1. CdHgBe3Se5 (space group Imm2): DFT-PBE unit-cell parameter a 3.873 Å, unit cell dimension b 3.874 Å, c 29.09 Å, ρ 5.592 g/cm³, average distance from each atom to its closest neighbor 2.355 Å, minimum first-shell distance around Hg 2.669 Å